Computed values

compound  case  method  remark  manganese solute magnetic moment [Bohr magnetons]
Mn at the Σ7 (111) twist grain boundary in fcc Cu  substituting for Cu, 0.86 solute atoms per nm²  DFT-LDA  the solute changed the boundary's structure  3.40